Computed values

- BeLiN (space group #14): DFT-r2SCAN bulk modulus 99 GPa
- Ti3Mo13 (space group Amm2): DFT-r2SCAN bulk modulus 239 GPa